Within LAK on r2SCAN geometries, an O atom (bonded to 3 Ga; 3.50 Å from the defect) at interstitial H (charge -1; as a hydroxyl; nearest metals Ga at 2.4 Å, Ga at 2.5 Å, Ga at 2.7 Å, Ga at 2.9 Å and Ga at 3.2 Å) in amorphous Ga2O3 (remark: such values missed their lab check; a learned potential made the glass; metals trap two of the electrons; includes a lasting rearrangement of the glass) is found to have a nuclear quadrupole coupling constant C_Q of ¹⁷O of 5.44 MHz.
Within LAK on r2SCAN geometries, an O atom (bonded to 3 In and 1 Zn at 2.00 to 2.26 Å) in a-In–Ga–Zn–O with cation ratio In:Ga:Zn = 3:1:1 (defect-free, melt-quenched sample 6) (remark: such values missed their lab check; a learned potential made the glass) is found to have a nuclear quadrupole coupling constant C_Q of ¹⁷O of 3.73 MHz.
An O atom (bonded to 1 Ga and 2 Zn; 2.96 Å from the defect) at interstitial H (charge -1; as a hydroxyl; nearest metals Ga at 2.5 Å, Zn at 2.6 Å, Ga at 2.7 Å, Zn at 2.7 Å and Zn at 2.9 Å) in a-GaZnO (Ga:Zn = 2:1) was studied in r²SCAN (remark: such values missed their lab check; a learned potential made the glass; metals trap two of the electrons; includes a lasting rearrangement of the glass), where its nuclear quadrupole coupling constant C_Q of ¹⁷O equals 4.86 MHz and its quadrupolar asymmetry equals 0.59.
An O atom (bonded to 1 In and 2 Ga at 1.86 to 2.06 Å) in a-In–Ga–Zn–O with cation ratio In:Ga:Zn = 1:4:1 (defect-free, melt-quenched sample 3) was studied in LAK on r2SCAN geometries (remark: such values missed their lab check; a learned potential made the glass), where its nuclear quadrupole coupling constant C_Q of ¹⁷O equals 3.87 MHz.